Compound  Space group  System  Method  Remark  Result
Fe3Ni  Cmmm  -  r2SCAN+rVV10  -  density of states N(E) averaged over approximately EF ± 0.2 eV 0.742 states/eV per atom; mean Fermi speed 3.898 10⁵ m/s; near-EF spin polarization -64.49 %; maximum site-projected spin moment 2.792 μ_B
Mg4Pt2Ag  R-3m  -  SCAN  -  density of states N(E) averaged over approximately EF ± 0.2 eV 0.339 states/eV per atom
Sc2Rh4ZnSn  R-3m  -  r2SCAN+rVV10  -  density of states N(E) averaged over approximately EF ± 0.2 eV 0.168 states/eV per atom
Zr3NiGa2Al3  P-62m  -  r2SCAN  -  density of states N(E) averaged over approximately EF ± 0.2 eV 0.686 states/eV per atom
Ir4AgCu  Amm2  -  HISS  -  density of states N(E) averaged over approximately EF ± 0.2 eV 0.548 states/eV per atom
La3Ru2Sn3  C2/m  -  MS-B86bl  -  density of states N(E) averaged over approximately EF ± 0.2 eV 0.571 states/eV per atom
Ni5GaP  P4/mmm  on the lattice of Pd5GaP  r2SCAN+rVV10  -  density of states N(E) averaged over approximately EF ± 0.2 eV 0.331 states/eV per atom
TaMo2  Fd-3m  -  MS-B86bl  -  density of states N(E) averaged over approximately EF ± 0.2 eV 1.021 states/eV per atom
Au6In2Ag  C2/m  -  PBEsol  -  density of states N(E) averaged over approximately EF ± 0.2 eV 0.247 states/eV per atom
YNiCu  Pmma  (100) biaxial strain, ε = -1%  SCAN+rVV10  -  density of states N(E) averaged over approximately EF ± 0.2 eV 0.641 states/eV per atom
In4Cd3  R-3m  external pressure of 4.5 GPa  mTASK  doubtful  density of states N(E) averaged over approximately EF ± 0.2 eV 0.348 states/eV per atom
CdY  Pm-3m  -  PBEsol  -  density of states N(E) averaged over approximately EF ± 0.2 eV 1.130 states/eV per atom; mean Fermi speed 3.091 10⁵ m/s; modulus of rigidity (Hill average) 29.62 GPa; VRH-averaged elastic modulus E 77.07 GPa; elastic constant C11 84.18 GPa; elastic constant C12 54.80 GPa
Sc4SnTe4  C2/m  -  PBEsol  -  density of states N(E) averaged over approximately EF ± 0.2 eV 0.218 states/eV per atom
Sr4Pt3P  Pmm2  -  LDA  -  density of states N(E) averaged over approximately EF ± 0.2 eV 0.310 states/eV per atom
Ir7Hg  Fm-3m  -1.5% biaxial strain in the (111) plane, other dimensions held  PBEsol  -  density of states N(E) averaged over approximately EF ± 0.2 eV 0.999 states/eV per atom; energy difference ΔE with respect to the unstrained lattice 17.72 meV atom⁻¹; mean in-plane normal stress in the tension-positive convention -13.39 GPa
Ag5PdAl  P1  external pressure of 16 GPa  PBEsol  -  density of states N(E) averaged over approximately EF ± 0.2 eV 0.284 states/eV per atom
TiOsFeAl  F-43m  +2.4% biaxial strain in the (001) plane  HSE06  -  density of states N(E) averaged over approximately EF ± 0.2 eV 0.314 states/eV per atom; near-EF spin polarization 25.74 %; maximum site-projected spin moment 3.133 μ_B
Hf2V3Co  R-3m  -  LDA  -  density of states N(E) averaged over approximately EF ± 0.2 eV 0.843 states/eV per atom
Fe6PtNi2  P-3m1  -  HISS  doubtful: it relaxed to a cell whose proportions differ from the given one's by over 8%  density of states N(E) averaged over approximately EF ± 0.2 eV 0.350 states/eV per atom; near-EF spin polarization -41.98 %; maximum site-projected spin moment 3.385 μ_B
Fe5Al3  Cmmm  +0.75% uniaxial strain along [001]  r2SCAN  doubtful: it relaxed to a cell whose proportions differ from the given one's by over 8%  density of states N(E) averaged over approximately EF ± 0.2 eV 0.654 states/eV per atom; near-EF spin polarization -42.33 %; maximum site-projected spin moment 2.772 μ_B; energy difference ΔE with respect to the unstrained lattice 0.311 meV atom⁻¹; stress along the uniaxial loading direction (positive for tension) 1.736 GPa
W2Ru5Ni  Amm2  (001) biaxial strain, ε = -1%  MS-B86bl  -  density of states N(E) averaged over approximately EF ± 0.2 eV 0.609 states/eV per atom
TaSi3C4  Amm2  external pressure of 6 GPa  LDA  -  density of states N(E) averaged over approximately EF ± 0.2 eV 0.261 states/eV per atom
ZrCoNiZn  F222  -  r2SCAN  -  density of states N(E) averaged over approximately EF ± 0.2 eV 0.582 states/eV per atom; mean Fermi speed 3.492 10⁵ m/s
MgSc2SnO  P4/mmm  -  vdW-DF-C09  -  density of states N(E) averaged over approximately EF ± 0.2 eV 0.636 states/eV per atom